Ga3ZnSc3 (space group No. 12); DFT (r2SCAN); ω_p 2.56 eV; root mean square (RMS) electron velocity on the Fermi surface 3.21 ×10⁵ m/s; figure of merit ρ_0λ 25.7 ×10⁻¹⁶ Ω m²; lowest Drude plasma frequency 2.18 eV; largest intraband plasma frequency 2.75 eV; resistivity scaling figure of merit ρλ for the best axis 22.7 ×10⁻¹⁶ Ω m²